With LDA, we obtain for Ca5ZnO6 (C2/m) a directionally averaged hole effective mass (harmonic mean) of 1.044 m₀. With HSE06, we obtain for MgAl2S2Se2 (P1) (remark: doubtful) a directionally averaged hole effective mass (harmonic mean) of 1.460 m₀. With r²SCAN, we obtain for a LiNbIrAl(110) slab (F-43m, No. 216) (10.8 Å thin film) an electron work function of 3.64 eV. Calculations on Ti3Ru2Cu (P4/mmm, No. 123) with PET-OMAD-S (machine-learned potential) yield a min. optical phonon freq. at Γ (imag. as negative) of 100.5 cm^-1. Calculations on the neutral point defect Te_i in Zr3TaSe7Te (Cm, No. 8) (36-atom cell, chemical potentials of the pure elements) with rVV10 yield an energy of formation of 2.72 eV. With PBEsol, we obtain for the (11-20) surface of PdAg (P-6m2) (7.0 Å film) a surface energy γ of 1.57 J m⁻². Calculations on a Ti4RhAg(110) slab (P4/mmm, No. 123) (8.5 Å thin film) with vdW-DF3-opt2 (remark: doubtful: it includes the strain energy of another functional's geometry) yield a surface energy γ of 2.22 J m⁻². With HSE06, we obtain for the point defect In_Sn (next to 1 S, 3 Se and 2 Te) in ordered SnS0.5SeTe0.5 (Imm2, No. 44) (1/12 substitution) a mean density of states in a window of roughly ±0.4 eV centred on E_F of 0.102 states/eV per atom.